According to DFT-PBE, BiAlO3 (I4/mcm) (remark: doubtful: it includes the strain energy of another functional's geometry) has a heat of formation of -2.0 eV per atom.

According to DFT (LDA), Sr2ScNbO6 (P4/mmm) (remark: doubtful: it includes the strain energy of another functional's geometry) has a heat of formation of -3.6 eV per atom.

According to DFT (LDA), YGa2AlN4 (Pm) (remark: doubtful: it includes the strain energy of another functional's geometry) has a heat of formation of -1.2 eV per atom.

At the DFT-PBE level, RuIr (P-6m2) shows a heat of formation of 0.0 eV per atom.

At the DFT (r2SCAN) level, WMoTiSi3 (Amm2) shows a heat of formation of -0.3 eV per atom.

According to DFT-PBEsol, FePd (Pm-3m) (remark: not the ground state) has a heat of formation of 0.1 eV per atom.

According to RPBE, AuNi3Sn4 (P2/m) has a heat of formation of -0.2 eV per atom.

According to revTPSS, LaLuAl2O6 (R32) (remark: doubtful: it includes the strain energy of another functional's geometry) has a heat of formation of -3.4 eV per atom.

According to PET-MAD-S 1.6 (machine-learned potential), In5YN6 (P31m) has a heat of formation of -0.4 eV per atom.

When GaAs (F-43m) is measured, the formation enthalpy is -17 kcal/mol, or -0.369 eV/atom (298 K). According to DFT-PBE, wurtzite GaAs (P63mc) has a heat of formation of -0.3 eV per atom.

According to PET-OMat-S (machine-learned potential), RhCo4 (R-3m) has a heat of formation of 0.1 eV per atom.

When Sb2Se3 (phase not stated) is measured, the formation enthalpy is -133 kJ/mol (298.15 K, derived from enthalpy of mixing at 935 K, liquid mixing calorimetry). According to MACE-MPA-0 (machine-learned potential), Sb2Se3 (C2/m) (remark: doubtful: it includes the strain energy of another functional's geometry) has a heat of formation of -0.2 eV per atom.

At the DFT (r2SCAN) level, Sc4YAlN6 (C2) shows a heat of formation of -1.9 eV per atom.

At the DFT-PBE level, Fe3TlSn (Pnma) shows a heat of formation of 0.3 eV per atom.

At the r2SCAN+D3(BJ) level, AlB3N3P (Pmm2) (remark: doubtful: it includes the strain energy of another functional's geometry) shows a heat of formation of -0.3 eV per atom.

According to PET-MAD-S 1.6 (machine-learned potential), K2Cd3Ga3 (R3m) has a heat of formation of 0.1 eV per atom.

According to DFT-PBEsol, Au3Ag2Sn (C2/m) has a heat of formation of -0.1 eV per atom.

Measurements on SnF2 (C2/c) find a formation enthalpy of -648.5 kJ/mol (298.15 K). At the DFT (r2SCAN) level, gamma-SnF2 (P41212) (remark: doubtful: it includes the strain energy of another functional's geometry) shows a heat of formation of -2.4 eV per atom.

At the DFT (r2SCAN) level, PbZnS2 (P-4m2) shows a heat of formation of -0.6 eV per atom.

At the DFT-PBE level, HfVN2 (P3m1) shows a heat of formation of -1.3 eV per atom.

At the DFT (LDA) level, In2TeS (Ima2) (remark: doubtful: it includes the strain energy of another functional's geometry) shows a heat of formation of -0.3 eV per atom.

According to DFT-PBE, Ca2MgPbGe2 (P-4m2) has a heat of formation of -0.3 eV per atom.

At the DFT-PBE level, Fe2Ni (I4/mmm) shows a heat of formation of 0.0 eV per atom.

At the MACE-MPA-0+D3(BJ) (machine-learned potential) level, GeSiO4 (I-4) shows a heat of formation of -2.4 eV per atom.